Crystal; Functional; Remark; Result
H interstitial in amorphous InGaZnO4 (cooling rate 270 K/ps); HSE06 (relaxed in HSE06); "a learned potential made the glass; not checked against measurements; the RPA puts such levels lower in energy; some of its traps are shallow in r2SCAN, and may ionise in a larger cell"; "standard deviation of the (+1/-1) charge transition level over sites 0.22 eV; SD of the (+1/-1) CTL over sites, with any downhill hop taken in both charge states 0.21 eV"
Cl on O's site in amorphous In-Zn oxide (In:Zn = 1:1); r²SCAN; "a learned potential made the glass; not checked against measurements; some sites trap no further electrons; some of its traps are shallow in r2SCAN, and may ionise in a larger cell"; standard deviation of the (+1/-1) charge transition level over sites 0.31 eV
V_O+2H complex in a-InZnO (In:Zn = 1:5); HSE06 (relaxed in HSE06); "a learned potential made the glass; not checked against measurements; the RPA puts such levels lower in energy"; "standard deviation of the (+2/0) charge transition level over sites 0.15 eV; SD of the (+2/0) CTL over sites, with any downhill hop taken in both charge states 0.15 eV"
interstitial H in amorphous In-Ga oxide (In:Ga = 3:1); r²SCAN; "a learned potential made the glass; not checked against measurements; the RPA puts such levels lower in energy; some of its traps are shallow in r2SCAN, and may ionise in a larger cell"; "standard deviation of the (+1/-1) charge transition level over sites 0.23 eV; SD of the (+1/-1) CTL over sites, with any downhill hop taken in both charge states 0.18 eV; width (standard deviation) of the distribution of (+1/-1) transition levels over sites (charge -1 limited to the hydride form) 0.19 eV"
Cl occupying the oxygen site in amorphous 1:1:4 In-Ga-Zn oxide; HSE06 (relaxed in HSE06); "a learned potential made the glass; not checked against measurements; some of its traps are shallow in r2SCAN, and may ionise in a larger cell"; standard deviation of the (+1/-1) charge transition level over sites 0.26 eV
interstitial H in amorphous In-Ga-Zn-O with an In:Ga:Zn atomic ratio of 2:3:1; HISS; "a learned potential made the glass; not checked against measurements"; width (standard deviation) of the distribution of (+1/-1) transition levels over sites (charge -1 limited to the hydride form) 0.27 eV
interstitial hydrogen in amorphous indium gallium oxide (In:Ga = 2:1); HSE; "a learned potential made the glass; not checked against measurements; the RPA puts such levels lower in energy; some of its traps are shallow in r2SCAN, and may ionise in a larger cell"; "standard deviation of the (+1/-1) charge transition level over sites 0.24 eV; SD of the (+1/-1) CTL over sites, with any downhill hop taken in both charge states 0.23 eV"
interstitial hydrogen in amorphous gallium zinc oxide (Ga:Zn = 1:2); HSE06 (relaxed in HSE06); "a learned potential made the glass; not checked against measurements; the RPA puts such levels lower in energy; some of its traps are shallow in r2SCAN, and may ionise in a larger cell"; "standard deviation of the (+1/-1) charge transition level over sites 0.16 eV; SD of the (+1/-1) CTL over sites, with any downhill hop taken in both charge states 0.17 eV"
chlorine substituting for oxygen in amorphous indium zinc oxide with In:Zn = 1:3; HSE06 (relaxed in HSE06); "a learned potential made the glass; not checked against measurements; some sites trap no further electrons; some of its traps are shallow in r2SCAN, and may ionise in a larger cell"; standard deviation of the (+1/-1) charge transition level over sites 0.41 eV
V_O+2H complex in a-InGaO (In:Ga = 1:1); HISS; "a learned potential made the glass; not checked against measurements"; "standard deviation of the (+2/0) charge transition level over sites 0.25 eV; SD of the (+2/0) CTL over sites, with any downhill hop taken in both charge states 0.28 eV"
nitrogen substituting for oxygen in amorphous indium zinc oxide with In:Zn = 1:2; r²SCAN; "a learned potential made the glass; not checked against measurements, and a related check on crystals missed"; "standard deviation of the (+1/-1) charge transition level over sites 0.19 eV; site-to-site standard deviation of the charge transition level ε(+1/-1) relative to the VBM 0.23 eV"
N occupying the oxygen site in amorphous 4:2:3 In-Ga-Zn oxide; HSE; "a learned potential made the glass; not checked against measurements, and a related check on crystals missed; a single hole may be bound too weakly"; "standard deviation of the (+1/0) charge transition level over sites 0.22 eV; standard deviation of the (0/-1) charge transition level over sites 0.38 eV; site-to-site standard deviation of the charge transition level ε(+1/0) relative to the VBM 0.22 eV; site-to-site standard deviation of the charge transition level ε(0/-1) relative to the VBM 0.38 eV"
V_O-2H complex in a-InGaZnO with In:Ga:Zn = 3:1:2; HISS; "a learned potential made the glass; not checked against measurements"; "standard deviation of the (+2/0) charge transition level over sites 0.18 eV; SD of the (+2/0) CTL over sites, with any downhill hop taken in both charge states 0.18 eV"
N occupying the oxygen site in amorphous 2:2:1 In-Ga-Zn oxide; HSE; "a learned potential made the glass; not checked against measurements, and a related check on crystals missed"; "standard deviation of the (+1/-1) charge transition level over sites 0.20 eV; site-to-site standard deviation of the charge transition level ε(+1/-1) relative to the VBM 0.22 eV"
interstitial H in amorphous In-Ga-Zn-O with an In:Ga:Zn atomic ratio of 2:1:1; HSE06 (relaxed in HSE06); "a learned potential made the glass; not checked against measurements; the RPA puts such levels lower in energy; some of its traps are shallow in r2SCAN, and may ionise in a larger cell"; "standard deviation of the (+1/-1) charge transition level over sites 0.29 eV; SD of the (+1/-1) CTL over sites, with any downhill hop taken in both charge states 0.28 eV"
doubly H-occupied O vacancy in amorphous Ga2O3; DD-PBE0; "a learned potential made the glass; not checked against measurements"; "standard deviation of the (+2/0) charge transition level over sites 0.09 eV; SD of the (+2/0) CTL over sites, with any downhill hop taken in both charge states 0.12 eV"